First-principles data

| Formula | Space group | Method | Theoretical band-gap energy [eV] |
|---|---|---|---|
| Bi2FeCoO8 | Cmmm | WC | 0.00 |
| Nb2Cu3Ir | P63/mmc | vdW-DF2 | 0.00 |